DFT results

formula  system  functional  remark  log10 of the net rate per site in s⁻¹, ignoring competing reactions (150 °C)  log10 of the net rate per site in s⁻¹, ignoring competing reactions (250 °C)  log10 of the net rate per site in s⁻¹, ignoring competing reactions (350 °C)
a-HfO<sub>2</sub> (6.7 OH/nm²)  reaction O-H* + Hf(OtBu)4 → O-Hf(OtBu)3* + tBuOH (Hf(OtBu)4 = tetrakis(tert-butoxo)hafnium) at a full inhibitor layer of (dimethylamino)trimethylsilane (bound by SiMe3(NMe2) + H* → SiC3H9* + C2H7N; 2.5 per nm²), 1.19 nm² supercell, gas pressure 10 Pa  transition-state theory on HSE06-D3(BJ)//r²SCAN+rVV10  not checked against measurements; a surface atom is drawn up, over an unknown barrier; an unconfirmed saddle; crowded by its periodic images; one patch of a glass that a learned potential made; the top may be a constrained point on the way into the layer; with estimated vibrations  -12.8  -11.7  -10.8